DFT results

## TiPd3Si3 [P-62m]
DFT (r2SCAN) results
remark: the magnetic order is undecided
magnetization M: 0.05 μB per atom

## triclinic copper magnesium vanadium oxide CuMgV2O6 [#2]
r2SCAN+U results
density: 4.32 g cm⁻³
decomposition energy (negative if stable): 18 meV/atom

## K2Na3B3 [Pmmm]
DFT (r2SCAN) results
magnetization M: 0.00 μB per atom

## hexagonal Ti2GeN(10-10) surface [#194]
DFT (r2SCAN) results
work function Φ: 3.57 eV